Task: estimate the HISS result for substitutional titanium on the silicon site in the vicinity of the polar-face 4H-SiC/SiO2 interface (within the 4H-SiC layer, 1.3 Å from its C-polar (000-1) face adjoining SiO2 at interface 2, site bonded to 4 C) (remark: one site in one model; a metastable level in HSE06; includes a wider rearrangement of the stack; its depth differs with its charge).
Answer: -1/-2 CTL referenced to the 4H-SiC VBM 3.03 eV